| formula | symmetry | case | theory | result |
|---|---|---|---|---|
| Ta6Pd7 | No. 166 | on the lattice of Ta6Ni7 | PET-OMat-S (machine-learned potential) | Hill shear modulus 128.7 GPa; E_VRH 351.5 GPa; single-crystal elastic constant C11 659.8 GPa; single-crystal elastic constant C12 348.4 GPa; single-crystal elastic constant C13 310.6 GPa; single-crystal elastic constant C33 650.0 GPa |
| AgNi7 | No. 166 | - | SevenNet-l3i5 (machine-learned potential) | Hill shear modulus 61.13 GPa; E_VRH 164.6 GPa; single-crystal elastic constant C11 298.6 GPa; single-crystal elastic constant C12 142.0 GPa; single-crystal elastic constant C13 107.8 GPa; single-crystal elastic constant C33 294.0 GPa |
| La3Cu4Ge4 | No. 217 | - | SevenNet-l3i5 (machine-learned potential) | Hill shear modulus 22.63 GPa; E_VRH 61.57 GPa; single-crystal elastic constant C11 117.8 GPa; single-crystal elastic constant C12 51.49 GPa; single-crystal elastic constant C44 17.45 GPa; ν_H 0.360 |
| HfSc2Ga4 | Immm | - | SevenNet-0 (machine-learned potential) | Hill shear modulus 21.45 GPa; E_VRH 60.07 GPa; ν_H 0.400; isotropic aggregate V_P 4.328 km/s; transverse sound velocity v_t of the polycrystalline aggregate 1.765 km/s; θ_D^el 223.5 K |
| Pb4SSe3 | Cmmm | - | PET-OMat-S (machine-learned potential) | Hill shear modulus 23.53 GPa; E_VRH 60.39 GPa; ν_H 0.283; isotropic aggregate V_P 3.161 km/s; transverse sound velocity v_t of the polycrystalline aggregate 1.739 km/s; θ_D^el 187.2 K |
| Cu2HgGeS4 | No. 1 | - | MACE-MPA-0 (machine-learned potential) | Hill shear modulus 14.70 GPa; E_VRH 39.45 GPa; max. Γ phonon freq. (computed cell) 332.2 1/cm; energy relative to the ordered I-42m structure 77.60 meV/atom; ν_H 0.342; isotropic aggregate V_P 3.407 km/s |
| NbMn3Te4 | No. 215 | - | PET-OMat-S (machine-learned potential) | Hill shear modulus 5.71 GPa; E_VRH 15.83 GPa; single-crystal elastic constant C11 29.46 GPa; single-crystal elastic constant C12 20.20 GPa; single-crystal elastic constant C44 6.56 GPa; ν_H 0.387 |
| MoOCl4 | I4 | - | rev-vdW-DF2 | Hill shear modulus 9.88 GPa; E_VRH 24.17 GPa; single-crystal elastic constant C11 18.86 GPa; single-crystal elastic constant C12 9.98 GPa; single-crystal elastic constant C13 7.92 GPa |
| Sc2Y2GaN5 | No. 166 | on the lattice of Sc2In2GaN5 | PET-OMat-S (machine-learned potential) | Hill shear modulus 111.8 GPa; E_VRH 286.0 GPa; single-crystal elastic constant C11 376.0 GPa; single-crystal elastic constant C12 150.4 GPa; single-crystal elastic constant C13 121.7 GPa; single-crystal elastic constant C33 398.9 GPa |
| MgHg2Be2Te5 | No. 160 | - | PET-OMAD-S (machine-learned potential) | Hill shear modulus 15.54 GPa; E_VRH 41.72 GPa; single-crystal elastic constant C11 63.07 GPa; single-crystal elastic constant C12 30.00 GPa; single-crystal elastic constant C13 32.08 GPa; single-crystal elastic constant C33 88.49 GPa |
| ZrNi2Cd3 | No. 191 | - | PET-OMat-S (machine-learned potential) | Hill shear modulus 40.84 GPa; E_VRH 108.6 GPa; single-crystal elastic constant C11 155.1 GPa; single-crystal elastic constant C12 94.08 GPa; single-crystal elastic constant C13 69.59 GPa; single-crystal elastic constant C33 178.6 GPa |
| Ca6AlGaO2 | Fm-3m | - | PET-OMat-S (machine-learned potential) | Hill shear modulus 34.03 GPa; E_VRH 83.44 GPa; single-crystal elastic constant C11 80.04 GPa; single-crystal elastic constant C12 36.14 GPa; single-crystal elastic constant C44 45.65 GPa; ν_H 0.226 |
| CdCN2 | No. 166 | - | r2SCAN meta-GGA | Hill shear modulus 23.42 GPa; E_VRH 65.12 GPa; single-crystal elastic constant C11 120.9 GPa; single-crystal elastic constant C12 62.40 GPa; single-crystal elastic constant C13 81.46 GPa |
| MgHg3Se3Te | Amm2 | - | PET-OMat-S (machine-learned potential) | Hill shear modulus 13.85 GPa; E_VRH 37.13 GPa; ν_H 0.341; isotropic aggregate V_P 2.955 km/s; transverse sound velocity v_t of the polycrystalline aggregate 1.453 km/s; θ_D^el 154.1 K |
| NbMo3 | No. 71 | - | PET-OMat-S (machine-learned potential) | Hill shear modulus 91.76 GPa; E_VRH 243.1 GPa; ν_H 0.324; isotropic aggregate V_P 6.044 km/s; transverse sound velocity v_t of the polycrystalline aggregate 3.081 km/s; θ_D^el 404.9 K |
| Pd5RhCo10 | No. 21 | - | PET-OMat-S (machine-learned potential) | Hill shear modulus 76.56 GPa; E_VRH 196.2 GPa; ν_H 0.281; isotropic aggregate V_P 5.001 km/s; transverse sound velocity v_t of the polycrystalline aggregate 2.759 km/s; θ_D^el 393.0 K |